## iodide of Millon's base (Hg$_{2}$NI), on the lattice of Hg2NBr
DSH+SOC results
calculated band gap E$_{g}$: 2.10 eV